DFT results

CuAgGeS2Te (Cm), +1.5% biaxial strain in the (010) plane; HSE; computed smallest direct gap 1.160 eV
Na2ZnGeCl6 (R3); r²SCAN; volume 25.9 Å³ per atom
MgIr2In (Fm-3m); TM; energy of formation -0.25 eV per atom
tetragonal MgWRh2 (No. 123), under biaxial strain of +3% in the (100) plane; GGA-PBEsol (remark: doubtful); mean Fermi velocity 4.871 10⁵ m/s; energy relative to the unstrained cell 24.82 meV/atom
Y3Sc2AlN6 (Cmmm); PET-OMAD-S (machine-learned potential) (remark: without LO-TO splitting); top optical phonon 598 cm⁻¹
TiCr3N4 (Pm-3m); r²SCAN (remark: not the ground state); density 5.891 g/cm³; mean distance to the nearest neighbour 2.092 Å; lattice constant a 4.184 Å; mean distance from Ti to its 6 nearest neighbours 2.092 Å; mean distance from Cr to its 6 nearest neighbours 2.092 Å
trigonal HfMoS3Te (No. 156); rev-vdW-DF2; volume 21.4 Å³ per atom
gamma′-Pt3Al, uniaxially strained by -0.75% along [111]; HSE; lowest optical phonon at the zone centre (negative if imaginary) 104.5 cm⁻¹
Ta5W (P-3m1); SevenNet-l3i5 (machine-learned potential); volume 18.0 Å³ per atom
orthorhombic ZrAl (No. 62); GGA-PBEsol; density of states within about 0.2 eV of the Fermi level 0.488 states/eV per atom
tetragonal ordered Rb1.5K0.5Se (No. 115); PBEsol+D3; energy of formation -1.23 eV per atom
orthorhombic ordered Mg0.5Hg0.5Te (No. 31), at the lattice parameters of MgCdTe2; HSE; computed band gap 1.30 eV
VPd7 (Fm-3m); PET-OMat-S (machine-learned potential); energy of formation -0.13 eV per atom
orthorhombic RaAlInTe4 (No. 23), uniaxially strained by -2.4% along [100]; HSE; computed smallest direct gap 2.251 eV; energy relative to the unstrained cell 3.166 meV/atom; uniaxial stress, positive in tension -1.094 GPa
tetragonal Li2MgSiSe4 (No. 82); MS2; computed band gap 3.44 eV
trigonal SnPtS2Se2 (No. 164), under biaxial strain of -1% in the (0001) plane; rVV10 (remark: without LO-TO splitting); top optical phonon 311 cm⁻¹